## ZnRh4Ca2As3 (P-4m2)
r2SCAN meta-GGA results
N(E_F): 0.48 per eV per atom